First-principles data

Task: estimate the HSE result for a (11-20) thin film of MgCu2Se2 (thickness ≈ 8 Å, indices referred to the ordered cell).
Answer: CBM depth below vacuum 3.63 eV

Task: estimate the AM05 result for the neutral Pd vacancy (VPd) (4-fold site) in tetragonal Y2Pd3AgAl4 (space group P-4m2) (30-atom supercell, elemental reference states) (remark: doubtful: it includes the strain energy of another functional's geometry).
Answer: E_form 2.42 eV